First-principles data

Task: estimate the hybrid DFT (HSE06) result for a V_Pt^0 center in Mo5 Nb1 Pt2 in P-4m2 (32-site supercell, all Δμ = 0 relative to the elemental phases) (remark: doubtful: it includes the strain energy of another functional's geometry).
Answer: ΔE_f 4.0 eV

Task: estimate the DFT (r2SCAN) result for a V_Pt^0 center in Co2 Ni1 Pt1 in P4/mmm (32-site supercell, all Δμ = 0 relative to the elemental phases).
Answer: ΔE_f 2.6 eV

Q: What does MS0 give for a neutral Ti-on-W antisite in HfTiWGe6 in P2 (36-atom cell, from the pure elements) (remark: doubtful: it includes the strain energy of another functional's geometry)?
A: The ΔE_f is -1.6 eV.

Q: What does SG4 give for a Sc_Ag^0 center (next to 5 Ag, 3 Sc and 2 Y) in Ag4 Sc1 Y1 in Cmmm (36-site supercell, all Δμ = 0 relative to the elemental phases) (remark: doubtful: it includes the strain energy of another functional's geometry)?
A: The ΔE_f is 1.1 eV.

Task: estimate the vdW-DF3-opt2 result for a neutral N vacancy (site 3 of 4) in TaMo4CN4 in P3m1 (40-atom cell, from the pure elements) (remark: doubtful: it includes the strain energy of another functional's geometry).
Answer: ΔE_f 1.5 eV

Q: What does DFT (PBEsol) give for a Pd_Pt^0 center (3-fold site) in Ge1 Pd4 Pt2 Si2 in P1 (27-site supercell, all Δμ = 0 relative to the elemental phases)?
A: The ΔE_f is -0.2 eV.

Task: estimate the DFT (PBEsol) result for a neutral Te-on-Mo antisite (site 1 of 2) in BaMo6Te6 in P-6 (26-atom cell, from the pure elements).
Answer: ΔE_f 2.3 eV

Q: What does AM05 give for a V_Te^0 center in Cd1 Hg1 S1 Te1 in R3m (28-site supercell, all Δμ = 0 relative to the elemental phases) (remark: doubtful: it includes the strain energy of another functional's geometry)?
A: The ΔE_f is 1.2 eV.

Q: What does r2SCAN+rVV10 give for a S_Sn^0 center in Pb1 S2 Sn1 in R-3m (32-site supercell, all Δμ = 0 relative to the elemental phases)?
A: The ΔE_f is 1.8 eV.

Task: estimate the AM05 result for a V_P^0 center in As1 Cd1 P1 Si1 in I2_12_12_1 (32-site supercell, all Δμ = 0 relative to the elemental phases) (remark: doubtful: it includes the strain energy of another functional's geometry).
Answer: ΔE_f 2.6 eV

Task: estimate the DFT (r2SCAN) result for a V_Sr^0 center (site 2 of 2) in Ir1 Ni1 Sr2 in R3m (28-site supercell, all Δμ = 0 relative to the elemental phases).
Answer: ΔE_f 2.8 eV

Q: What does DFT (PBEsol) give for an Al_Fe^0 center in Al1 Fe1 Mn1 Nb1 in F-43m (32-site supercell, all Δμ = 0 relative to the elemental phases)?
A: The ΔE_f is 0.8 eV.

Task: estimate the r2SCAN+rVV10 result for a V_La^0 center (site 3 of 3) in La5 Sb8 Y3 in R-3m (32-site supercell, all Δμ = 0 relative to the elemental phases) (remark: doubtful: it includes the strain energy of another functional's geometry).
Answer: ΔE_f 6.2 eV

Task: estimate the DFT (PBEsol) result for a Hf_Fe^0 center in Fe1 Hf2 V3 in R-3m (24-site supercell, all Δμ = 0 relative to the elemental phases).
Answer: ΔE_f 2.2 eV

Q: What does PET-MAD-S 1.6 (machine-learned potential) give for a Cu_P^0 center in Cu1 I1 Mg1 P1 in Pmm2 (32-site supercell, all Δμ = 0 relative to the elemental phases)?
A: The ΔE_f is 1.6 eV.

Q: What does OFR2 give for a V_Ir^0 center in Ir2 Mo1 Ru4 W1 in Amm2 (32-site supercell, all Δμ = 0 relative to the elemental phases) (remark: doubtful: it includes the strain energy of another functional's geometry)?
A: The ΔE_f is 3.7 eV.